Q: What does HSE06 hybrid DFT give for substitutional N on the Si site near the Si(001) surface covered with SiO2 (1.5 Å into the Si from interface 2, at a site bonded to 2 O + 2 Si, Fermi level at the VBM of Si, against N2 molecules and Si) (remark: one site in one model; a nearby site is lower; a lower state of another sort isn't counted; not checked against measurements)?
A: The defect formation energy in charge state -3 is 8.20 eV.

Task: estimate the rev-vdW-DF2 result for CoCl(ads) on (Al,Co)-terminated CoAl(110) (Co precoverage = 17.6 atoms/nm²) (in-plane cell area 0.91 nm²) (remark: this method missed its lab check on clean surfaces; an adsorbed state may be short-lived).
Answer: E_form (ref. Co(s), HCl(g), H2(g)) -0.86 eV

Q: What does RPBE//rev-vdW-DF2 give for adsorbed CH3O on the rhodium (211) surface already bearing 1.7 methylcyclopentadienyl groups per square nanometer (in-plane cell area 1.78 nm²) (remark: the same calculation in rev-vdW-DF2 missed its lab check on clean surfaces; the layer has a lower arrangement that the search missed)?
A: The E_form (ref. CH4(g), H2O(g), H2(g)) is 1.24 eV.

Task: estimate the optB88-vdW//rev-vdW-DF2 result for TaF(ads) on TaSi2(10-12) (Si-term., 2.6 SiCl/nm² preadsorbed) (in-plane cell area 1.53 nm²) (remark: the same calculation in rev-vdW-DF2 missed its lab check on clean surfaces).
Answer: E_form (ref. Ta(s), HF(g), H2(g)) -2.14 eV and ΔE_ads relative to the clean surface (positive = weaker adsorption) -0.49 eV

Task: estimate the HISS result for interstitial H near the interface of ZrO2/SiO2 on Si(001) (0.7 Å into the amorphous SiO2 from interface 2, the first interface of SiO2 with ZrO2, bonded to 1 O at charge +1, bonded to 2 Zr at charge -1, Fermi level at the VBM of Si, against H2 molecules) (remark: one site in one model; its depth differs with its charge; not checked against measurements).
Answer: defect formation energy in charge state -1 0.94 eV

Q: What does rev-vdW-DF2 give for SiH2I adsorbed on Co/Si-terminated CoSi(100) precovered with 3.4 CO per nm² (1.17 nm² cell) (remark: this method missed its lab check on clean surfaces)?
A: The E_form (ref. SiH4(g), HI(g), H2(g)) is -2.83 eV and the ΔE_ads relative to the clean surface (positive = weaker adsorption) is -0.10 eV.

Task: estimate the r2SCAN meta-GGA result for a silicon monovacancy near the interface of Si4O5N2 with the (001) face of silicon (Si side of interface 2, depth 3.3 Å, site with 4 Si neighbors, E_F = E_VBM of Si, Si reference) (remark: one site in one model; includes a wider rearrangement of the stack; the carrier is trapped on other atoms nearby; its rebonding leaves an atom further out short of a bond; not converged with the cell's size; a broken-symmetry spin state; not checked against measurements).
Answer: defect formation energy in charge state 0 2.74 eV and defect formation energy in charge state -1 3.59 eV

Task: estimate the r²SCAN+rVV10//rev-vdW-DF2 result for CF adsorbed on Ru(0001) precovered with 5.9 N per nm² (1.02 nm² cell) (remark: the same calculation in rev-vdW-DF2 missed its lab check on clean surfaces).
Answer: E_form (ref. CH4(g), HF(g), H2(g)) 1.70 eV and ΔE_ads relative to the clean surface (positive = weaker adsorption) 0.58 eV